pristine TiN(100), Mo(CO)6 adsorbed on a full inhibitor layer of 1-octanethiol (bound by OctSH → C8H17S* + ½ H2; 5.6 per nm²), 1.78 nm² slab cell, gas phase at 10 Pa / transition-state theory on r²SCAN+rVV10 (remark: not checked against measurements; with estimated vibrations) / log10 of the equilibrium fractional coverage of the molecular (non-dissociated) precursor state at 250 °C, ignoring its reactions -10.3
pristine W(110), reaction [C6H5N]H* + Mo(NtBu)2(NMe2)2 → [C6H5N]Mo(NtBu)2(NMe2)* + HNMe2 (Mo(NtBu)2(NMe2)2 = bis(tert-butylimido)bis(dimethylamido)molybdenum) at a full inhibitor layer of aniline (bound by aniline → C6H6N* + ½ H2; 2.7 per nm²), less one molecule per cell,, 1.48 nm² slab cell, gas phase at 10 Pa / transition-state theory on optB88-vdW//r²SCAN+rVV10 (remark: not checked against measurements; with estimated vibrations) / E<sub>a</sub>(from adsorbed state, 250 °C) in the Arrhenius rate law 0.65 eV / common logarithm of the forward reaction rate coefficient (per second, from the adsorbed state) at 250 °C 3.0 / base-10 logarithm of the reverse rate coefficient in s⁻¹ at 250 °C 8.5 / lg of the reactive collision probability at the surface at 250 °C -4.7
aminated monoclinic HfO<sub>2</sub>(001) with 3.8 × 10¹⁴ cm⁻² bridging NH<sub>2</sub> and 3.8 × 10¹⁴ cm⁻² bridging OH, reaction MoO2Cl2 → MoO2Cl(H)* + Cl* (addition of the surface's O-H to its oxo ligand, with what it took from the surface in brackets, in which further bonds part too), 1.06 nm² surface unit cell / r²SCAN+rVV10 (remark: the saddle may be that of another motion; the slab has a lower form) / Bader charge of the reacting H atom at the transition state 0.61 e / Bader charge of the reacting Mo atom at the transition state 2.64 e
amorphous SiO2 with 4.1 OH per nm², reaction O-H* + Ru(EtCp)2 → O-Ru(EtCp)* + EtCpH (Ru(EtCp)2 = bis(ethylcyclopentadienyl)ruthenium) at a full inhibitor layer of tris(dimethylamino)(methyl)silane (bound by SiMe(NMe2)3 + H* → SiC5H15N2* + C2H7N; 1.4 per nm²), 1.45 nm² cell, gas at 10 Pa / transition-state theory on r²SCAN+rVV10 (remark: not checked against measurements; one patch of a glass that a learned potential made; the slab has a lower form; with estimated vibrations) / log10 of net reaction events per site per second at 150 °C, disregarding competing reactions -22.9 / log10 of net reaction events per site per second at 250 °C, disregarding competing reactions -19.0 / log10 of net reaction events per site per second at 350 °C, disregarding competing reactions -16.5
pristine Ru(0001), reaction [C4H9Si]H* + Ru(EtCp)2 → [C4H9Si]Ru(EtCp)* + EtCpH (Ru(EtCp)2 = bis(ethylcyclopentadienyl)ruthenium) at a full inhibitor layer of butylsilane (bound by SiH3(nBu) → SiC4H10* + H2; 6.3 per nm²), 1.57 nm² surface unit cell / r²SCAN+rVV10 (remark: not checked against measurements; from a constrained structure, not a true saddle; the reference layer relaxed to a lower form) / apparent activation energy relative to the separated reactants 10.30 eV / barrier height measured from the adsorbed state 10.99 eV
pristine Cu(111), reaction HfCp(OMe)3 → Hf(C5H5)(OMe)2* + OMe* (HfCp(OMe)3 = (cyclopentadienyl)trimethoxohafnium) at a full inhibitor layer of acetylacetone (enol) (bound by Hacac → C5H7O2* + ½ H2; 2.7 per nm²), less one molecule per cell,, 1.48 nm² surface unit cell / r²SCAN+rVV10 (remark: not checked against measurements; a lower path may exist; the inhibitors move aside, over an unknown barrier) / apparent activation energy relative to the separated reactants -0.30 eV / barrier height measured from the adsorbed state 0.63 eV / change in transition-state energy due to the inhibitor (inhibited − uninhibited, most favorable site on each) 0.45 eV